First-principles data

| Compound | System | Method | Remark | VIE [eV] | Electron affinity (adiabatic) [eV] |
|---|---|---|---|---|---|
| gaseous 2-C5F8 | name: octafluoro-2-pentyne | r2SCAN-D4//ωB97X-D3(BJ) | this method's mean absolute error is over its lab check's limit | 11.85 | 1.26 |